Calculated properties

formula  case  functional  remark  molecular adsorption energy (negative if bound) [eV]
amorphous MoO3 with 4.1 OH per nm² (a model of molybdenum's native oxide), carrying the product of Ru(PhEt)(Et-chd) → Ru(PhEt)* + Et-chd  H2 adsorbed, 1.46 nm² supercell  optB88-vdW//r²SCAN+rVV10  not checked against measurements; a structure isn't fully relaxed; includes a rearrangement of the surface; its electronic state is in doubt; one patch of a glass that a learned potential made; the precursor's own reaction is doubtful  -0.19
amorphous Ta<sub>2</sub>O<sub>5</sub> at an OH density of 4.7 per nm² with adsorbed Ru(chd)(CO)<sub>2</sub>*, formed by loss of CO from Ru(chd)(CO)<sub>3</sub>  H2 adsorbed, 1.27 nm² supercell  optB88-vdW//r²SCAN+rVV10  not checked against measurements; one patch of a glass that a learned potential made; the precursor's own reaction is doubtful; the slab has a lower form  -0.11
Si(100)-(2×1), with one H on each dimer atom, carrying the product of Si-H* + Ru(C6H6)(chd) → Si-Ru(C6H6)(chd·H)*  H2 adsorbed, 1.18 nm² supercell  optB88-vdW//r²SCAN+rVV10  not checked against measurements  -0.11
hydroxylated (0001) surface of wurtzite ZnO with 5.6 bridging OH groups per nm²  tricarbonyl(trimethylenemethane)ruthenium adsorbed on a full inhibitor layer of (dimethylamino)trimethylsilane (bound by SiMe3(NMe2) + H* → SiC3H9* + C2H7N; 2.8 per nm²), 1.44 nm² supercell  rev-vdW-DF2//r²SCAN+rVV10  not checked against measurements; the polar slab has an unscreened field  -0.33
amorphous HfO<sub>2</sub> surface with 6.7 F atoms per nm²  MoOCl4 adsorbed, 1.19 nm² supercell  rev-vdW-DF2//r²SCAN+rVV10  not checked against measurements; one patch of a glass that a learned potential made; the slab has a lower form  -1.29
w-CoO(0001) with a bridging OH density of 5.7 × 10¹⁴ cm⁻² (Co native oxide model)  bis(dimethylamino)dimethylsilane adsorbed, 1.40 nm² supercell  r²SCAN+rVV10  not checked against measurements; includes a rearrangement of the surface  -1.12
bare Cu(111) surface  (1,3-cyclohexadiene)(methylcyclopentadienyl)iridium adsorbed, 0.88 nm² supercell  r²SCAN+rVV10  -  -0.92
a-SiO<sub>2</sub> with an OH site density of 4.1 sites/nm²  MoCl5 adsorbed on a full inhibitor layer of (dimethylamino)dimethyl(3,3,3-trifluoropropyl)silane (bound by SiMe2(C2H4CF3)(NMe2) + H* → SiC5H10F3* + C2H7N; 2.1 per nm²), less one molecule per cell,, 1.45 nm² supercell  HSE06-D3(BJ)//r²SCAN+rVV10  not checked against measurements; one patch of a glass that a learned potential made; the slab has a lower form  -0.96
amorphous Al2O3 with 7.2 OH per nm²  Mo(CO)6 adsorbed on a full inhibitor layer of trimethoxy(phenyl)silane (bound by SiPh(OMe)3 + H* → SiC8H11O2* + CH4O; 1.8 per nm²), 1.11 nm² cell  ωB97M-V//r²SCAN+rVV10  not checked against measurements; one patch of a glass that a learned potential made; the slab has a lower form  -0.72
bare W(110) surface  W(CO)6 adsorbed on a full inhibitor layer of (dimethylamino)trimethylsilane (bound by SiMe3(NMe2) → SiC5H14N* + ½ H2; 2.0 per nm²), 1.48 nm² supercell  optB88-vdW//r²SCAN+rVV10  not checked against measurements  -0.62
bare Co(0001) surface  bis(ethylcyclopentadienyl)ruthenium adsorbed on a full inhibitor layer of trimethoxy(propyl)silane (bound by Si(nPr)(OMe)3 → SiC6H15O3* + ½ H2; 1.4 per nm²), less one molecule per cell,, 1.47 nm² supercell  optB88-vdW//r²SCAN+rVV10  not checked against measurements  -1.15
bare Ru(0001) surface  bis(ethylcyclopentadienyl)ruthenium adsorbed on a full inhibitor layer of (diethylamino)trimethylsilane (bound by SiMe3(NEt2) → SiC7H18N* + ½ H2; 1.9 per nm²), less one molecule per cell,, 1.57 nm² supercell  r²SCAN+rVV10  not checked against measurements; the inhibitors move aside, over an unknown barrier  -2.37
amorphous Si3N4 with 4.3 NH2 and 4.3 NH per nm², carrying the product of N-H* + Ru(dmpd)2 → N-Ru(dmpd)* + Hdmpd  H2 adsorbed, 1.16 nm² supercell  ωB97M-V//r²SCAN+rVV10  not checked against measurements; one patch of a glass that a learned potential made; the precursor's own reaction is doubtful; the slab has a lower form  -0.22
bare C54-TiSi2(001)  H2O adsorbed on a full inhibitor layer of butylphosphonic acid (bound by BuPO3H2 → PC4H10O3* + H*; 3.8 per nm²), 1.57 nm² cell  rev-vdW-DF2//r²SCAN+rVV10  r2SCAN+rVV10 missed its lab check on layers' densities and losses; includes a rearrangement of the surface; the slab has a lower form  -0.71
bare TiN(100)  bis(cyclopentadienyl)nickel adsorbed on a full inhibitor layer of aniline (bound by aniline → C6H6N* + ½ H2; 4.5 per nm²), less one molecule per cell,, 1.78 nm² cell  optB88-vdW//r²SCAN+rVV10  not checked against measurements  -0.85
pristine cubic TaN(100), distorted  trichloro(cyclopentadienyl)hafnium adsorbed, 1.54 nm² supercell  r²SCAN+rVV10  not checked against measurements; a structure isn't fully relaxed; its electronic state is in doubt; the ideal slab's distortion is peculiar to this cell  -3.68